When the gas-phase reaction Li(OtBu) → Li(OH) + Me2C=CH2 is calculated with CCSD(T)//PBE0-D3(BJ) (remark: not checked against measurements), the molar enthalpy of reaction, Δ_rH_m, at 298 K is 63.8 kJ/mol.

When the gas-phase reaction TaCl3 → TaCl2 + Cl is calculated with ωB97M(2)//PBE0-D3(BJ) (remark: a ground state's spin is unsure), the 298 K enthalpy of reaction is 462.6 kJ/mol.